DFT results

r2SCAN run on ZrTiN (Pmmn, no. 59) finished: plasma energy = 3.9 eV, root mean square Fermi speed = 0.38 ×10⁶ m/s, states of both spins at Fermi level = 0.59 per eV per atom, electron phonon coupling lambda = 0.58, transport electron phonon coupling = 0.60, phonon energy below which half of the transport coupling lies = 20 meV
r²SCAN+rVV10 and r²SCAN run on C5H5N2NaO4 (P-1, no. 2) finished: strongest infrared line = 3612 cm-1, strongest infrared line's intensity = 2299 km/mol, total infrared intensity = 9632 km/mol, highest polar longitudinal frequency = 3640 cm-1